DFT results

Crystal	Symmetry	System	Functional	Remark	Result
ZrN	Fm-3m, no. 225	tantalum atoms randomly occupying zirconium lattice sites, concentration 24% on the zirconium sublattice, 12.0 per 100 sites overall, frozen ions, orientationally averaged	r2SCAN + Kubo-Greenwood on PBEsol geometries	spin-orbit coupling, which is left out, could raise it	residual resistivity 8.2 μΩ cm; residual resistivity per defect concentration 0.68 μΩ cm per % of sites
amorphous W30Si45C25	-	melt-quenched, atoms at rest	PBEsol + Kubo-Greenwood	the same calculation in r2SCAN missed its lab check on glasses; glasses richer in Si come out far too low; some light atoms bonded to each other; a learned potential made the glass	residual resistivity 275 μΩ cm
Sc2Al	P63/mmc	antisite disorder, long-range order parameter 0.76, where 1 is ordered and 0 random, atoms at rest, averaged over directions	LDA + Kubo-Greenwood on PBEsol geometries	not checked against measurements	residual resistivity 182 μΩ cm
TaC	Fm-3m	randomly placed F atoms on C sites, 12.0 per 100 lattice sites, or 24% of the C sites, atoms at rest, averaged over directions	LDA + Kubo-Greenwood on PBEsol geometries	the lattice partly rebuilt itself on relaxing	residual resistivity 149 μΩ cm; residual resistivity per defect concentration 12 μΩ cm per % of sites